Computed values

* monoclinic TaOI₂Br (C2/m), start: r²SCAN, carriers: electrons: G₀W₀@r2SCAN, with spin-orbit coupling where it matters, at 300 K electron DOS effective mass (G0W0) 6.53 m₀